According to r²SCAN, Ce$_{2}$PdGa$_{10}$ [I4/mmm] has a number of electrons in occupied 5d states per Ce atom of 2.0, a Ce 5d-band center vs. E$_{F}$ (occupied states) of -2.87 eV, a number of electrons in occupied 4f states per Ce atom of 1.2, a Ce 4f-band center vs. E$_{F}$ (occupied states) of -0.54 eV, a number of electrons in occupied 4d states per Pd atom of 9.2 and a Pd 4d-band center vs. E$_{F}$ (occupied states) of -4.14 eV. At the r²SCAN+U level, CrWO4 [Cmmm] shows an effective electron mass in the a direction of 0.35 mₑ and a m$_{e}$* along c of 0.65 mₑ. According to r²SCAN, Cu$_{2}$ZrTe$_{2}$S [C2/m] has a number of electrons in occupied 5p states per Te atom of 4.5, a Te 5p-band center vs. VBM (occupied states) of -3.31 eV, a number of electrons in occupied 3p states per S atom of 4.7 and a S 3p-band center vs. VBM (occupied states) of -4.37 eV. According to r²SCAN+U, YbU(PO$_{4}$)$_{2}$ [C2] has a V$_{zz}$ at the P nucleus of 1.96 ×10²¹ V/m² and an EFG asymmetry parameter η at the P site of 0.66. According to r²SCAN+rVV10, Tl2Mg(CO3)2 [R-3] has an average Tl Bader charge of 0.75 e, an average Mg Bader charge of 1.79 e, an average C Bader charge of 2.37 e and an average O Bader charge of -1.34 e. According to r²SCAN, Rb$_{2}$Sr(SeO$_{3}$)$_{2}$ [R$\bar{3}$m] has a volume of 18.9 Å3/atom. At the r²SCAN level, LiCaP [Pnma] shows a m*$_{h}$,a of 0.30 mₑ, a c-axis hole effective mass of 0.76 mₑ and a hole effective mass along the b axis of 0.84 mₑ. At the r²SCAN level, VSb(SeO$_{3}$)$_{4}$ [P2$_{1}$/c] shows a ratio of bulk modulus to shear modulus of 1.47, a compressional wave velocity of 4.39 km s⁻¹, a shear sound velocity of 2.62 km s⁻¹, an average elastic wave velocity v$_{m}$ of 2.90 km s⁻¹, a characteristic Debye temperature Θ of 353 K and an amorphous limit of the lattice thermal conductivity of 0.90 W/m-K.